Hf<sub>2</sub>Zr<sub>2</sub>VN<sub>5</sub> [#166], sulfur incorporated on the nitrogen sublattice (S<sub>N</sub>) (next to 3 Hf and 3 Zr), 1 out of 20 | DFT-HSE06 | net spin magnetic moment per cell: 9.741 Bohr magnetons | largest on-site spin moment: 2.154 Bohr magnetons
K<sub>2</sub>H<sub>2</sub>AlOF<sub>5</sub> [#63], tin incorporated on the aluminum sublattice (SnAl), 1 out of 4 | r2SCAN+D3(BJ) (remark: doubtful: it relaxed to a cell whose proportions differ from the given one's by over 8%) | net spin magnetic moment per cell: 1 Bohr magnetons | largest on-site spin moment: 0.244 Bohr magnetons
cubic perovskite MgTlF<sub>3</sub>, neutral native thallium interstitial (Tl<sub>i</sub>), supercell size: 40 atoms | DFT-PBEsol (remark: doubtful) | net spin magnetic moment per cell: 0.481 Bohr magnetons | largest on-site spin moment: 0.079 Bohr magnetons
V2O3F3 [P1], Mo substituting for V (site 1 of 4), 1 in 12 | SOGGA | net spin magnetic moment per cell: 7 Bohr magnetons | largest on-site spin moment: 0.890 Bohr magnetons
Cs<sub>2</sub>RbOCl [#63], phosphorus incorporated on the oxygen sublattice (PO), 1 out of 6 | DFT-PBEsol | net spin magnetic moment per cell: 1 Bohr magnetons | largest on-site spin moment: 0.686 Bohr magnetons
Li2PdI6, Mg substituting for Li in a sheet, 1 in 8 | DFT-r2SCAN | net spin magnetic moment per cell: 1 Bohr magnetons | largest on-site spin moment: 0.137 Bohr magnetons
Cs<sub>2</sub>Mn<sub>3</sub>Te<sub>4</sub> [#72], neutral tellurium vacancy (VTe), supercell size: 36 atoms | DFT-r2SCAN (remark: not the ground state) | net spin magnetic moment per cell: 60 Bohr magnetons | largest on-site spin moment: 4.664 Bohr magnetons
ordered GaP<sub>0.25</sub>As<sub>0.75</sub> [#115], neutral phosphorus vacancy (VP), supercell size: 32 atoms | DFT-PBEsol (remark: doubtful) | net spin magnetic moment per cell: 0.332 Bohr magnetons | largest on-site spin moment: 0.033 Bohr magnetons
ScTeI [#156], neutral tellurium antisite on the iodine site (TeI), supercell size: 27 atoms | DFT (LDA) (remark: doubtful) | net spin magnetic moment per cell: 0.001 Bohr magnetons | largest on-site spin moment: 0.000 Bohr magnetons
wurtzite-stannite copper zinc germanium sulfide, cobalt incorporated on the copper sublattice (CoCu), Co doping level: 25% | DFT-r2SCAN | net spin magnetic moment per cell: 2 Bohr magnetons | largest on-site spin moment: 1.808 Bohr magnetons
geikielite (magnesium titanate), palladium incorporated on the magnesium sublattice (PdMg), 1 out of 8 | DFT-r2SCAN | net spin magnetic moment per cell: 2 Bohr magnetons | largest on-site spin moment: 1.284 Bohr magnetons
ZrCo<sub>4</sub>Au [#216], iridium incorporated on the cobalt sublattice (IrCo), 1 out of 16 | r2SCAN+rVV10 (remark: doubtful) | net spin magnetic moment per cell: 22.92 Bohr magnetons
Sn<sub>4</sub>PtS<sub>10</sub> [#164], phosphorus incorporated on the sulfur sublattice (PS) (site 3 of 5), 1 out of 30 | r2SCAN+D3(BJ) | net spin magnetic moment per cell: 1 Bohr magnetons | largest on-site spin moment: 0.447 Bohr magnetons
ilmenite-type CuVO3 [R-3], Rh substituting for Cu, 1 in 8 | DFT-r2SCAN | net spin magnetic moment per cell: 2 Bohr magnetons | largest on-site spin moment: 0.620 Bohr magnetons
Sc<sub>7</sub>NiBr<sub>12</sub> [#148], neutral bromine vacancy (VBr) (site 1 of 2), supercell size: 40 atoms | r2SCAN+rVV10 | net spin magnetic moment per cell: 2.996 Bohr magnetons | largest on-site spin moment: 0.670 Bohr magnetons
K<sub>2</sub>LiSb [#63], neutral antimony vacancy (VSb), supercell size: 32 atoms | RS-DDH | net spin magnetic moment per cell: 1 Bohr magnetons | largest on-site spin moment: 0.024 Bohr magnetons
RbAuCl4 [C2/c], neutral Au interstitial, 36-atom cell | DFT-PBEsol | net spin magnetic moment per cell: 1 Bohr magnetons | largest on-site spin moment: 0.187 Bohr magnetons
barium titanium selenide [#156], arsenic incorporated on the selenium sublattice (AsSe) (9-fold site), As doping level: 16.7% | DFT-PBEsol (remark: doubtful) | net spin magnetic moment per cell: 0.388 Bohr magnetons | largest on-site spin moment: 0.071 Bohr magnetons
GaSF, Ge substituting for Ga in a sheet, 1 in 12 | DFT-r2SCAN | net spin magnetic moment per cell: 1 Bohr magnetons | largest on-site spin moment: 0.179 Bohr magnetons
nickel dicyanamide [#136], gallium incorporated on the nickel sublattice (GaNi), 1 out of 4 | DFT-r2SCAN | net spin magnetic moment per cell: 5 Bohr magnetons | largest on-site spin moment: 1.638 Bohr magnetons
K2Hg2SO3Cl4 [P21/m], neutral S-on-Hg antisite (next to 2 Cl), 24-atom cell | DFT-r2SCAN | net spin magnetic moment per cell: 2 Bohr magnetons | largest on-site spin moment: 0.887 Bohr magnetons
strontium dialuminate [#15], hafnium incorporated on the strontium sublattice (HfSr), 1 out of 4 | WC (remark: doubtful: the moment doesn't fit the electron count, so bands are partly filled on this k-mesh) | net spin magnetic moment per cell: 0.889 Bohr magnetons | largest on-site spin moment: 0.653 Bohr magnetons
Zr<sub>3</sub>GeO<sub>8</sub> [#121], neutral interstitial lithium atom (Li<sub>i</sub>), supercell size: 24 atoms | r2SCAN+D3(BJ) | net spin magnetic moment per cell: 1 Bohr magnetons | largest on-site spin moment: 0.177 Bohr magnetons
2H-barium nickelate, bromine incorporated on the oxygen sublattice (BrO), Br doping level: 2.78% | DFT-r2SCAN | net spin magnetic moment per cell: 1 Bohr magnetons | largest on-site spin moment: 0.427 Bohr magnetons